First-principles data

1. (110) Y4C3 surface in I-43d, terminated by a half-occupied layer of C, with C and Y beneath: r2SCAN meta-GGA work function 3.5 eV
2. diamond cubic Si in Fd-3m, Sb on Si's site next to interstitial Cl: HSE06 hybrid DFT (remark: Sb_Si–Cl_i(+2) is lower with its parts further apart) net magnetic moment of the defect with charge +2 0 μB
3. (010) MgGa2F6 surface in C2/c, terminated by 2 F, with 2 F and Mg beneath, from the bulk band edges: r2SCAN meta-GGA ionization energy 8.1 eV
4. (001) HfTi2Mn surface in Immm, Ti-terminated, with HfMn beneath: r2SCAN meta-GGA work function 2.8 eV
5. gallium monosulfide in P-6m2, bromine atom occupying a sulfur lattice site, site 2i at 2/3 1/3 0.15, in the growth that favours it most: r2SCAN+rVV10 with HSE06 band edges E_form (EF at midgap) 1.06 eV
6. (0001) Ba3Sc2HfO9 surface in P-3m1, BaO3-terminated, with Hf beneath: r2SCAN meta-GGA work function 5.0 eV
7. (10-11) Ni3Cu surface in R-3m, Cu-terminated, with Ni beneath and, on the other side, Ni-terminated, with Ni and Ni beneath: r2SCAN meta-GGA mean surface excess energy per unit area 2.22 J/m², average isotropic surface stress (positive = tensile) 1.6 N/m
8. (111) CsCl-type TiCo surface, terminated by a half-occupied layer of Co, with Ti beneath: r2SCAN meta-GGA isotropic part of the surface stress tensor (positive for tension) 2.4 N/m